| formula | space group | system | functional | remark | result |
|---|---|---|---|---|---|
| CH3NC(CH3)(O)NCH3* fragmentation step giving CH3NC(CH3)O* + CH3N* on an Ru(10-15) slab | - | - | RPBE//rev-vdW-DF2 | the top lies below the separated reactants or products | reaction barrier measured from the adsorbed reactant -0.01 eV |
| Si on Ga's site with added H near the interface of amorphous Al2O3 on amorphous InGa3Zn2O8 | - | 2.0 Å into the amorphous InGa3Zn2O8 from interface 1 | HSE | one site in one model; the passivant doesn't stay bonded at the defect; its depth differs with its charge; not checked against measurements | energy of reaction for passivation, atoms referenced to H2 molecules, Fermi energy at midgap of a-InGa3Zn2O8 (negative = exothermic) -1.70 eV |
| bare (110) face of molybdenum | - | inhibitor layer of trimethoxy(phenyl)silane (bound by SiPh(OMe)3 → SiC9H13O3* + ½ H2), 1.54 nm² supercell | r2SCAN+rVV10 | this method missed its lab check on layers' densities and losses | areal density at saturation (limit: no sites left, or further molecules bound more than 2.0 eV less strongly than the first) 1.3 molecules per nm² |
| monoclinic InAl7N8 | Cm | Ta_Al defect, ordered alloy, Wyckoff position 4b, coordinated by 4 N at an average distance of 1.90 Å | HSE | - | most positive thermodynamically stable charge state 2 e; lowest stable charge state 0.00 e |
| amorphous phase of In-Ga-Zn-O with 4:2:3 cation stoichiometry | - | O atom (neighbours Ga at 1.83 Å (which has 4 O), Zn at 2.11 Å (5 O), In at 2.18 Å (5 O), In at 2.32 Å (5 O); 3.04 Å from the defect) at an O vacancy holding one H (charge -1; as H on metal; the missing O was bonded to 2 In and 1 Zn; nearest metals In at 1.7 Å, In at 2.1 Å, Zn at 2.1 Å, In at 3.4 Å and In at 3.5 Å) | r²SCAN | such values missed their lab check; a learned potential made the glass; metals trap two of the electrons, and in HSE06 such forms are almost never as stable as charge +1 | ¹⁷O quadrupolar coupling constant C_Q 3.27 MHz; quadrupolar asymmetry parameter η_Q 0.47 |
| amorphous In-Ga-Zn oxide (In:Ga:Zn = 4:1:1) | - | O atom (bonded to 3 In; 3.88 Å from the defect) at an O vacancy holding two H (charge +2; as one H on metal and a hydroxyl; the missing O was bonded to 2 In, 1 Ga and 1 Zn; nearest metals In at 1.6 Å, Ga at 2.4 Å, In at 2.5 Å, Zn at 2.8 Å and In at 3.7 Å) | r²SCAN | such values missed their lab check; a learned potential made the glass | ¹⁷O quadrupolar coupling constant C_Q 3.98 MHz; quadrupolar asymmetry parameter η_Q 0.56 |
| a single Co adatom on Cu(111) with a quarter monolayer of S | - | - | RPBE | not checked against measurements; the added element's arrangement is assumed | hopping diffusion barrier E_hop along the lowest-barrier direction 0.597 eV |
| a-HfO2 with an OH site density of 6.7 sites/nm² | - | reaction OH* + PhPO3H2 → C6H6O3P* + H2O (PhPO3H2 = phenylphosphonic acid), 1.19 nm² supercell | ωB97M-V//r2SCAN+rVV10 | not checked against measurements; one patch of a glass that a learned potential made; other bonds change too | reaction energy from the separated reactants to the separated products -0.15 eV; energy required to desorb the gaseous product 2.10 eV |
| gas-phase oxidative addition Ru(tmm)(CO)2 + SiH2Cl2 → Ru(SiH2Cl)(tmm)Cl(CO)2 | - | tmm: trimethylenemethane | r2SCAN-D4//ωB97X-D3(BJ) | the same calculation in ωB97M-V missed its lab check on transition metals' reaction enthalpies | Δ_rH(298 K) -27.7 kJ mol⁻¹ |
| a-Rh2Si | - | structure obtained by quenching the liquid | r2SCAN on PBEsol geometries | a learned potential made the glass | D(E_F) 0.69 states/(eV atom); energy above the Pnma crystal 0.174 eV/atom |
| gas-phase reaction TeH → Te + H | - | - | a collision-limit estimate on r2SCAN-D4//PBE0-D3(BJ) | not checked against measurements; spin-orbit coupling is treated only roughly | log10 of the upper limit to the high-pressure-limit rate constant (s⁻¹) at 200 °C -15.2; log10 of the upper limit to the high-pressure-limit rate constant (s⁻¹) at 300 °C -9.9; log10 of the upper limit to the high-pressure-limit rate constant (s⁻¹) at 400 °C -6.2 |
| monoclinic HfZrO4 (hafnium zirconate) | Pc | Al_Zr-V_O complex, polar orthorhombic phase, Hf and Zr in alternate (001) planes, charge +2, spin 1/2, on the O site with 2 Hf and 2 Zr at a mean 2.19 Å, about C1 symmetry, nucleus: Zr with 7 O at 2.04 to 2.29 Å, 3.69 Å from the atom with the most spin | DD-PBE0 on HSE06 geometries | - | quadrupolar coupling constant of ⁹¹Zr -20.7 MHz; ∫(ρ↑ − ρ↓) dV over the atom's Voronoi cell -0.001 electrons |
| an isolated pair of neutral He and Ti atoms | - | lowest electronic state found, classical scattering by the repulsive part of the potential, by centre-of-mass energy | scalar-relativistic Hartree-Fock | not checked against measurements | momentum-transport cross section for collisions at 100 eV 1.27 Å²; momentum-transport cross section for collisions at 300 eV 0.579 Å²; momentum-transport cross section for collisions at 1000 eV 0.216 Å²; momentum-transport cross section for collisions at 3000 eV 0.0675 Å² |
| low-density amorphous InGaZnO4 (5.53 g/cm³) | - | O atom (neighbours Ga at 1.81 Å (which has 5 O), Zn at 1.93 Å (4 O), Zn at 1.96 Å (4 O); 3.48 Å from the defect) at an O vacancy holding one H (charge +1; as H on metal; the missing O was bonded to 1 Ga and 3 Zn; nearest metals Ga at 1.9 Å, Zn at 2.1 Å, Zn at 2.7 Å, Zn at 3.3 Å and Zn at 3.4 Å) | r2SCAN ΔSCF | not checked against measurements; a learned potential made the glass; without the cell's charged background, about 0.2 eV higher per unit of positive charge | O 1s XPS binding energy shift vs. the mean over O atoms in the defect-free film -0.81 eV |
| amorphous phase of In-Ga-Zn-O with 2:1:1 cation stoichiometry | - | O atom (bonded to 1 In, 1 Ga and 2 Zn; 2.52 Å from the defect) at interstitial H (charge -1; as a hydroxyl; nearest metals Ga at 2.3 Å, Ga at 2.4 Å, Zn at 2.6 Å, Zn at 2.6 Å and Zn at 2.6 Å) | r²SCAN | not checked against measurements; a learned potential made the glass; it may ionize in a larger cell; metals trap two of the electrons, and in HSE06 such forms are almost never as stable as charge +1; without the cell's charged background, about 0.2 eV higher per unit of positive charge; with the core hole its sign may differ | initial-state contribution to the O 1s binding energy shift from the average over O atoms in the defect-free film 0.39 eV; defect-induced initial-state shift in the O 1s binding energy of the same atom -0.05 eV |
| monolayer α-In2Se3 (tetrahedral side up) sliding over monolayer α-In2Se3 (tetrahedral side down) from the AbBcA BaCcB to the AbBcA CbAaC configuration | - | biaxial strain of -4%, stacking sequence read from the bottom up, capital letters denote anions | DFT-LDA | not checked against measurements; a layer's own planes slip at some shifts, so it may keep its form only by symmetry; a change to the β form may be easier than sliding | interlayer sliding barrier 18.63 meV per unit cell; interlayer sliding barrier per unit area 1.473 meV/Å^2 |